First-principles data

Q: What does r2SCAN shifted to the HSE06 gap + spin-orbit coupling give for Sr₂PoBr₂ (space group P3̄m1, no. 164)?
A: The static index of refraction (electronic only) is 2.14, the ε_inf is 4.57, the index of refraction at 589 nm is 2.29, the optical anisotropy Δn in the long-wavelength limit is 0.059, the birefringence value (Δn) at λ = 589 nm is 0.102 and the direct absorption onset at α = 1 μm⁻¹ is 2.82 eV.

Task: estimate the r2SCAN result for Rh₄Ir₄Pt₅ (space group I4/m, no. 87).
Answer: average imaginary part of the interband relative permittivity (800–2500 nm) 96

Q: What does r2SCAN give for BaReH9 (space group Cmcm)?
A: The E_f is -0.35 eV per atom.

Q: What does r2SCAN give for Ca₄Au₅Ga₃ (space group Cm, no. 8)?
A: The G-modulus is 26.6 GPa, the Young's modulus of elasticity is 71.0 GPa, the Poisson's ratio is 0.33, the ρ is 8.66 g/cm^3, the bulk modulus B is 68.6 GPa and the universal elastic anisotropy index is 0.23.

Q: What does r2SCAN give for Sr₈CrRh₃O₁₆ (space group I4̄2m, no. 121)?
A: The site-resolved magnetic moment (Cr) is -1.70 Bohr magnetons.

Task: estimate the r2SCAN result for SrCo₂Al₉ (space group I4₁/amd, no. 141).
Answer: E_f -0.31 eV per atom

Q: What does r2SCAN give for CsNaAc₂O₄ (space group Cmcm, no. 63)?
A: The hole effective mass along [100] is 2.8 m0, the effective hole mass along the crystallographic c axis is 5.2 m0 and the b-axis hole mass mh,b is 5.8 m0.

Q: What does r2SCAN give for TaRh₂Pd (space group P4/mmm, no. 123)?
A: The ρλ along the worst axis is 11.5 ×10⁻¹⁶ Ω m².

Task: estimate the r2SCAN result for Y₆Ag₅Al (space group Cmmm, no. 65).
Answer: electron occupation of the 4d subshell per yttrium atom 2.1, yttrium 4d band centre (filled states only, Fermi level at zero) -1.95 eV, electron occupation of the 4d subshell per silver atom 9.7, silver 4d band centre (filled states only, Fermi level at zero) -5.25 eV, electron occupation of the 3p subshell per aluminum atom 2.6 and aluminum 3p band centre (filled states only, Fermi level at zero) -1.84 eV

Q: What does r2SCAN give for TaFeCoGa (space group F4̄3m, no. 216)?
A: The PDOS(EF) of tantalum 5d orbitals per eV per atom of Ta is 0.22, the PDOS(EF) of iron 3d orbitals per eV per atom of Fe is 0.34, the PDOS(EF) of cobalt 3d orbitals per eV per atom of Co is 0.34, the PDOS(EF) of gallium 4s orbitals per eV per atom of Ga is 0.008 and the PDOS(EF) of gallium 4p orbitals per eV per atom of Ga is 0.13.

Q: What does r2SCAN give for NiRuAs₆ (space group C2/m, no. 12)?
A: The Vzz at the Ni nucleus is -2.33 ×10²¹ V/m², the η of the EFG at Ni is 0.44, the magnitude of e²qQ/h at the Ni site is 9.13 MHz, the highest nuclear quadrupole resonance frequency of nickel is 4.71 MHz, the Vzz at the Ru nucleus is -1.91 ×10²¹ V/m² and the η of the EFG at Ru is 0.32.

Task: estimate the r2SCAN result for GdCuO3 (space group R-3c).
Answer: separation of the two highest valence bands in the VBM spin channel 0.16 eV

Task: estimate the r2SCAN+rVV10 result for Hg₃PuO₂F₆ (space group Cmmm, no. 65).
Answer: total magnetic moment per atom 0.33 μB per atom

Task: estimate the r2SCAN result for SrNi₃Zn₉ (space group C2/m, no. 12).
Answer: closest Ni–Zn contact distance 2.47 Å and closest Sr–Zn contact distance 3.05 Å

Task: estimate the r2SCAN result for Ca₂Ag₅Zn₂Al (space group P4/mbm, no. 127).
Answer: calculated electronic band gap 0.00 eV

Task: estimate the r2SCAN result for BaSn₂Ge₂ (space group I4/mmm, no. 139).
Answer: bandwidth of hyperbolic dispersion 0.00 eV and average imaginary part of the interband relative permittivity (800–2500 nm) 42